Computed values

r²SCAN run on monoclinic IrCuGa3 in C2/m finished: shear modulus = 52.9 GPa, Young's modulus (Y) = 140 GPa, Poisson ratio (ν) = 0.32, calculated density = 10 g/cm^3, hydrostatic bulk modulus = 130 GPa, universal elastic anisotropy (A_U) = 0.36
r²SCAN run on tetragonal HfRh5Ga4 in P4/mmm finished: avg. Bader vol. (Hf) = 13.1 Å³, avg. Bader vol. (Rh) = 17.1 Å³, avg. Bader vol. (Ga) = 10.9 Å³
r2SCAN shifted to the HSE06 gap run on rhombohedral CuAuF6 in R-3 finished: ordinary index n_o at 589 nm (E ⊥ c) = 1.67, index of refraction for c-polarized light (589 nm) = 1.92
r2SCAN+U run on BaPuF5 in P4/mmm finished: calculated E_g^dir = 1.99 eV, calculated E_g (with SOC) = 1.80 eV
r2SCAN+U run on rhombohedral CuSiO3·H2O in R-3 finished: avg. Bader vol. (Cu) = 9.8 Å³, avg. Bader vol. (H) = 1.7 Å³, avg. Bader vol. (Si) = 2.8 Å³, avg. Bader vol. (O) = 15.4 Å³
r²SCAN run on monoclinic BaBO2(OH) in P21/c finished: formation enthalpy = -2.52 eV/atom
r²SCAN run on TiTaMn2 in Fm-3m finished: K_0 = 203 GPa
r²SCAN run on monoclinic RhPt4B3 in Cc finished: free-carrier plasma frequency = 3.73 eV, r.m.s. Fermi speed = 4.79 ×10⁵ m/s, ρ_0 × λ = 18.3 ×10⁻¹⁶ Ω m², plasma frequency along the direction where it is lowest = 3.69 eV, Drude plasma energy (maximum over directions) = 3.77 eV, figure of merit ρλ along the optimal transport axis = 16.4 ×10⁻¹⁶ Ω m²
r²SCAN run on orthorhombic Y4In3Ga in Pmm2 finished: normalized volume derivative of the magnetic moment, (V/M)(dM/dV) = -0.53, hydrostatic bulk modulus = 63.4 GPa
r²SCAN run on rhombohedral CaY2Cu9 in R-3m finished: avg. Bader vol. (Ca) = 13.1 Å³, avg. Bader vol. (Y) = 15.7 Å³, avg. Bader vol. (Cu) = 15.9 Å³
r²SCAN run on monoclinic ZrAuZn3 in P21/m (remark: metallic, and in good metals electrons carry most of the heat) finished: K/μ = 2.47, longitudinal wave velocity = 4.37 km/s, shear-wave speed c_s = 2.24 km/s, mean sound speed = 2.51 km/s, T_Debye = 295 K, theoretical minimum κ_L = 0.77 W/(m K)
HSE06 run on La3Zn3SbSi2O14 in P321 finished: calculated VBM–CBM gap = 5.22 eV
HSE06 run on monoclinic LiWO3 in C2/m finished: calculated E_g^dir = 2.32 eV, calculated E_g (with SOC) = 2.22 eV
r²SCAN run on Ca2AgCuF8 in P-1 finished: n-type DOS effective mass = 14 m0, N_c at 300 K = 1.3e+21 cm⁻³, energy separation to the next conduction band of the same spin = 3.76 eV, exchange splitting between the conduction band minima of the two spin channels = 1.08 eV, effective mass of a hole (m*_h) = 22 m0, hole density-of-states effective mass = 10 m0
r²SCAN run on rhombohedral BaRh2Cu in R3m finished: electric field gradient V_zz at Ba = -15.9 ×10²¹ V/m², Ba quadrupolar asymmetry parameter η_Q = 0.00, size of the Ba NMR quadrupolar coupling C_Q = 90.5 MHz, highest nuclear quadrupole resonance frequency of barium = 45.2 MHz, electric field gradient V_zz at Cu = 5.07 ×10²¹ V/m², Cu quadrupolar asymmetry parameter η_Q = 0.00
r²SCAN run on cubic Mg3Pt2Al in Fd-3m finished: wavelength of the dip in reflectivity = 410 nm, reflectance at the dip minimum = 51 %
r2SCAN shifted to the HSE06 gap run on tetragonal FeAl2S4 (iron thioaluminate) in I-4 finished: long-wavelength limit of the optical refractive index n_∞ = 2.06, electronic part of the relative permittivity (ε_el) = 4.25, refractive index at 589 nm = 2.11, long-wavelength birefringence = 0.008, Δn(589 nm) = 0.011, Abbe number V_d = 27
r²SCAN run on tetragonal LaRhPtAs2 in P4/nmm (remark: metallic, and in good metals electrons carry most of the heat) finished: K/μ = 2.71, longitudinal wave velocity = 4.52 km/s, shear-wave speed c_s = 2.25 km/s, mean sound speed = 2.52 km/s, T_Debye = 280 K, theoretical minimum κ_L = 0.70 W/(m K)
r²SCAN run on tetragonal Ta3Nb4Zn in P4/mmm finished: formation enthalpy = -0.02 eV/atom
r2SCAN+rVV10 run on C8H5NO8U in C2/c finished: K_0 = 29 GPa
r²SCAN run on tetragonal Ba2Ga5Sn3 in P-4m2 finished: maximum ρλ over the transport axes = 183 ×10⁻¹⁶ Ω m²
r²SCAN run on cubic EuHg in Pm-3m finished: C_abs/V of a small sphere in water (400–700 nm) = 25 μm²/μm³, C_abs/V of a small sphere in water (700–1350 nm) = 5.9 μm²/μm³
r²SCAN run on orthorhombic Sr2Pd2Ag in Immm finished: density of electronic states at ε_F = 0.30 per eV per atom
r²SCAN run on rhombohedral MnZn6 in R-3m finished: 3d-projected electron count per Mn site in the occupied bands = 5.9, mean energy of the filled manganese 3d states measured from the Fermi level = -2.98 eV, 3d-projected electron count per Zn site in the occupied bands = 10, mean energy of the filled zinc 3d states measured from the Fermi level = -7.72 eV